Task: estimate the HSE result for AgAlCl4 (silver tetrachloroaluminate) (space group P-42c).
Answer: magnetic moment 0.00 μB/atom

Task: estimate the r²SCAN+rVV10 result for LiOH·2H2O (space group Cm).
Answer: magnetic moment 0.00 μB/atom

Task: estimate the r²SCAN result for Al5In3Be4S16 (space group P1).
Answer: magnetic moment 0.00 μB/atom

Task: estimate the r²SCAN+rVV10 result for Mg2Rb2AsP (space group Amm2).
Answer: magnetic moment 0.00 μB/atom

Task: estimate the r²SCAN result for K2Eu2Ti3O10 (space group I4/mmm).
Answer: magnetic moment 0.71 μB/atom

Q: What does r²SCAN+U+rVV10 give for Mn2O3 (manganese(III) oxide) (space group C2/m)?
A: The magnetic moment is 0.00 μB/atom.

Q: What does r²SCAN give for Li3OF (space group Cmcm)?
A: The magnetic moment is 0.00 μB/atom.

Q: What does r²SCAN+rVV10 give for Bi2Au3KCs2 (space group R3m)?
A: The magnetic moment is 0.00 μB/atom.

Task: estimate the r²SCAN result for PbKSb (space group P63mc).
Answer: magnetic moment 0.00 μB/atom

Task: estimate the GGA-PBE result for AlNi6MnH (space group F-43m).
Answer: magnetic moment 0.50 μB/atom

Q: What does r²SCAN+U give for BaYFe4O7 (space group P1)?
A: The magnetic moment is 0.08 μB/atom.

Q: What does r²SCAN+rVV10 give for AlAgP2Se6 (space group P2/c)?
A: The magnetic moment is 0.00 μB/atom.

Task: estimate the r²SCAN result for Pd2Rh2V (space group Cmcm).
Answer: magnetic moment 0.00 μB/atom

Q: What does r²SCAN give for Gd2LuFeO6 (space group Cmc21)?
A: The magnetic moment is 0.90 μB/atom.

Task: estimate the r²SCAN result for LiRhH3 (space group P63/mmc).
Answer: magnetic moment 0.00 μB/atom

Task: estimate the GGA-PBE result for Li2Cs2GeO4 (space group P-1).
Answer: magnetic moment 0.00 μB/atom

Task: estimate the GGA-PBE result for Li7Sn3 (space group P21/m).
Answer: magnetic moment 0.00 μB/atom

Q: What does r²SCAN+rVV10 give for HgNa4As2 (space group I212121)?
A: The magnetic moment is 0.00 μB/atom.

Task: estimate the r²SCAN result for VCr3O8 (space group Immm).
Answer: magnetic moment 0.58 μB/atom

Q: What does PBE0 give for TaGaF6 (space group Fm-3m)?
A: The magnetic moment is 0.00 μB/atom.

Q: What does GGA-PBE give for BaMg4Si2 (space group P42/mnm)?
A: The magnetic moment is 0.00 μB/atom.

Q: What does r²SCAN give for Lu3BiO6 (space group R-3)?
A: The magnetic moment is 0.00 μB/atom.

Q: What does r²SCAN+U give for PbMn2O3 (space group C2/c)?
A: The magnetic moment is 0.00 μB/atom.

Q: What does r²SCAN give for alpha-potassium tetrafluoroargentate(II) (remark: the magnetic order is undecided)?
A: The magnetic moment is 0.14 μB/atom.

Q: What does r²SCAN give for TlAgF4 (space group I4/mcm)?
A: The magnetic moment is 0.00 μB/atom.

Task: estimate the r²SCAN+rVV10 result for SnSrBaS4 (space group Ama2).
Answer: magnetic moment 0.00 μB/atom

Q: What does GGA-PBE give for Ir3Cr3SiP2 (space group Amm2)?
A: The magnetic moment is 0.00 μB/atom.

Task: estimate the r²SCAN result for Sr2As (space group I4/mmm).
Answer: magnetic moment 0.00 μB/atom

Task: estimate the r²SCAN result for Ca3Be3AsP3 (space group P63mc).
Answer: magnetic moment 0.05 μB/atom

Task: estimate the r²SCAN result for LuBaF5 (space group I4/mcm).
Answer: magnetic moment 0.00 μB/atom

Task: estimate the r²SCAN result for ScY2P3 (space group P-3m1).
Answer: magnetic moment 0.00 μB/atom

Task: estimate the r²SCAN result for Ti3Ru2PdSb3 (space group Imm2).
Answer: magnetic moment 0.00 μB/atom